Simulation summary

| Crystal | Case | Functional | Remark | Result |
|---|---|---|---|---|
| hydroxylated monoclinic HfO2(-111), with 2.3 terminal OH and 2.3 bridging OH per nm² | reaction [C4H9S]* + MoO2Cl2 → Cl* + [C4H9S]MoO2Cl at a full inhibitor layer of butanethiol (bound by BuSH + OH* → C4H9S* + H2O; 3.8 per nm²), 1.31 nm² cell | ωB97M-V//r2SCAN+rVV10 | not checked against measurements; in the adsorbed product the ligand only bridges to the surface | reaction energy (from the separated reactants to the adsorbed products) -1.33 eV |
| TiN(111), with a full layer of NH in the places of the next N | reaction Ru(tmm)(CO)3 → Ru(tmm)(CO)2* + CO (Ru(tmm)(CO)3 = tricarbonyl(trimethylenemethane)ruthenium), 0.93 nm² cell | optB88-vdW//r2SCAN+rVV10 | not checked against measurements; a product has no bond to the surface, and might desorb | reaction energy (from the separated reactants to the adsorbed products) 0.69 eV; reaction energy (from the separated reactants to the separated products) 0.94 eV; desorption energy of the gaseous product 0.26 eV |
| clean tungsten (110) surface | reaction [C4H9S]* + MoF6 → F* + [C4H9S]MoF5* at a full inhibitor layer of butanethiol (bound by BuSH → C4H9S* + ½ H2; 6.1 per nm²), 1.48 nm² cell | r2SCAN+rVV10 | not checked against measurements | reaction energy (from the separated reactants to the adsorbed products) -0.94 eV; reaction energy (from the separated reactants to the separated products) 1.80 eV |
| bare Ru(0001) | reaction Ru(acac)2(CO)2 → Ru(acac)2(CO)* + CO* (Ru(acac)2(CO)2 = bis(acetylacetonato)dicarbonylruthenium) at a full inhibitor layer of bis(dimethylamino)dimethylsilane (bound by SiMe2(NMe2)2 → SiC6H17N2* + ½ H2; 1.9 per nm²), 1.57 nm² cell | rev-vdW-DF2//r2SCAN+rVV10 | not checked against measurements; the inhibitors move aside, over an unknown barrier | reaction energy (from the separated reactants to the adsorbed products) -0.12 eV |
| OH-terminated amorphous SiO2 (4.1 OH nm⁻²) | reaction O-[C3H9Si]* + ZrCp(NMe2)3 → O-Zr(C5H5)(NMe2)2* + [C3H9Si]NMe2 (ZrCp(NMe2)3 = (cyclopentadienyl)tris(dimethylamido)zirconium) at a full inhibitor layer of (dimethylamino)trimethylsilane (bound by SiMe3(NMe2) + H* → SiC3H9* + C2H7N; 2.8 per nm²), less one molecule per cell,, 1.45 nm² cell | HSE06-D3(BJ)//r2SCAN+rVV10 | not checked against measurements; a spectator ligand has slipped on or left its metal; one patch of a glass that a learned potential made; the slab has a lower form | reaction energy (from the separated reactants to the adsorbed products) 0.21 eV |
| clean copper (111) surface | reaction Ru(tmm)(CO)3 → Ru(CO)3* + tmm* (Ru(tmm)(CO)3 = tricarbonyl(trimethylenemethane)ruthenium), 0.88 nm² cell | optB88-vdW//r2SCAN+rVV10 | not checked against measurements | reaction energy (from the separated reactants to the adsorbed products) -0.95 eV |
| amorphous MoO3 with 4.1 OH/nm² (model of the native oxide on Mo) | reaction O-H* + HfCl4 → O-HfCl3* + HCl at a full inhibitor layer of pyridine (bound by pyridine → C5H4N* + H*; 2.0 per nm²), less one molecule per cell,, 1.46 nm² cell | HSE06-D3(BJ)//r2SCAN+rVV10 | not checked against measurements; a structure isn't fully relaxed; one patch of a glass that a learned potential made | reaction energy (from the separated reactants to the adsorbed products) -1.01 eV |
| distorted cubic TaN(100), bare | reaction SiMe2(NMe2)2 → C6H17N2Si* + H* (by C-H scission, with the H going to the surface's N; SiMe2(NMe2)2 = bis(dimethylamino)dimethylsilane), 1.54 nm² cell | optB88-vdW//r2SCAN+rVV10 | not checked against measurements; a structure isn't fully relaxed; its electronic state is in doubt; the ideal slab's distortion is peculiar to this cell | reaction energy (from the separated reactants to the adsorbed products) -1.83 eV |
| Cu2O(100) with 5.6 bridging OH per nm² (a model of copper's native oxide), carrying the product of O-H* + Ru(EtCp)(NC4H4) → O-Ru(EtCp)* + pyrrole | reaction Ru(EtCp)* + H2 → RuH* + EtCpH, 1.43 nm² cell | rev-vdW-DF2//r2SCAN+rVV10 | not checked against measurements; the precursor's own reaction is doubtful | reaction energy (from the separated reactants to the adsorbed products) 0.27 eV; reaction energy (from the separated reactants to the separated products) 2.81 eV; desorption energy of the gaseous product 2.54 eV |